Simulation summary

When a film with its surfaces parallel to the (001) planes of Al$_5$Se$_8$ (t ≈ 10 Å, outermost Se atoms replaced with Te) is calculated with PBEsol (remark: doubtful), the density of states within about 0.2 eV of the Fermi level is 0.250 states/eV per atom. We ran r2SCAN on the (110) surface of Co4Pt3Pd2Ni (space group P4/mmm) (5.6 Å film) and found that its density of states within about 0.2 eV of the Fermi level is 0.947 states/eV per atom, its spin polarisation near the Fermi level is -69.44 % and its largest spin moment on one atom is 2.271 μB. When a film with its surfaces parallel to the (110) planes of TiAuZn$_2$ (t ≈ 9 Å, outermost Zn atoms replaced with Ag) is calculated with PBEsol, the density of states within about 0.2 eV of the Fermi level is 0.615 states/eV per atom, the spin polarisation near the Fermi level is 16.74 % and the largest spin moment on one atom is 0.573 μB. We ran HISS on CrCu$_8$ (space group I4/mmm) and found that its density of states within about 0.2 eV of the Fermi level is 0.204 states/eV per atom, its spin polarisation near the Fermi level is -16.86 % and its largest spin moment on one atom is 3.938 μB.